DFT results

- Y2CN2O2 [P63/mmc]: WC theoretical band gap 3.91 eV
- HgSTe$_4$Zn$_4$ [I$\bar{4}$]: TASK theoretical band gap 1.96 eV
- Au$_2$CdGeTe$_4$ [I$\bar{4}$2m]: HSE12s N(E) within ~0.2 eV of E$_F$ 0.015 states/eV per atom
- A15 V3Au [Pm-3n]: PET-OMat-S (machine-learned potential) formation energy -0.06 eV/atom
- Al$_2$Mg$_2$Se$_3$Te$_2$ [P$\bar{3}$m1]: DD-r2SCANH theoretical band gap 3.17 eV
- AlIn$_4$P$_5$ [I$\bar{4}$m2]: revTPSS mean atomic volume 24.7 Å³/atom
- Li4AgCl5 [R-3m]: r2SCAN+D3(BJ)-ATM formation energy -1.83 eV/atom
- Hg$_4$MgSe$_5$ [R3m], constrained to the MgCd$_4$Se$_5$ lattice: PBEsol lowest zone-center optical phonon frequency (negative if imaginary) 16.48 cm⁻¹